formula; symmetry; case; theory; result
ZrNbN2; P-6m2, no. 187; (0001) plane strained biaxially by -1.5%; PBE; "a-axis length 3.024 angstrom; unit-cell edge length c 5.613 angstrom; ρ_calc 7.924 g/cm³; average nearest-neighbour interatomic distance 2.221 angstrom; d_min(Nb–first shell) 2.202 angstrom; longest Nb–X distance (X = first-shell neighbor) 2.202 angstrom"
HfNbO4; P-4m2; -; PBEsol; "a-axis length 3.543 angstrom; unit-cell edge length c 5.037 angstrom; ρ_calc 8.810 g/cm³; average nearest-neighbour interatomic distance 2.048 angstrom; d_min(Hf–first shell) 2.058 angstrom; longest Hf–X distance (X = first-shell neighbor) 2.058 angstrom"
YbMg2SbBi; P3m1, no. 156; under uniaxial strain of -2.25% in the [0001] direction; PBE; "a-axis length 4.742 angstrom; ρ_calc 6.336 g/cm³; average nearest-neighbour interatomic distance 2.971 angstrom; d_min(Mg–first shell) 2.892 angstrom"
TaNbCN; P3m1, no. 156; (0001) plane strained biaxially by +2.4%; PBE; "a-axis length 3.345 angstrom; unit-cell edge length c 5.717 angstrom; ρ_calc 8.986 g/cm³; average nearest-neighbour interatomic distance 2.042 angstrom; d_min(C–first shell) 2.036 angstrom; longest C–X distance (X = first-shell neighbor) 2.104 angstrom"